When Sn on Zr's site in monoclinic ZrO2 (P21/c) (charge -1, spin 1/2, about C1 symmetry, nucleus: Sn with 6 O at 2.07 to 2.37 Å, part of the defect and with the most spin) is calculated with r²SCAN on HSE06 geometries (remark: this charge is never the stable one), the spin-up minus spin-down electron count in the atom's Voronoi cell is 0.376 electrons.